Simulation summary

ZrTiSnSe6, sheet, +1.2% biaxial strain in its plane by HSE06 hybrid DFT => CBM depth below vacuum 5.27 eV